Ga2TeSe in R3m by PBE+D3(BJ) => shear modulus (VRH average) 17.49 GPa, Hill Young's modulus E_H 43.64 GPa, elastic constant C11 80.24 GPa, elastic constant C12 20.02 GPa, elastic constant C13 12.29 GPa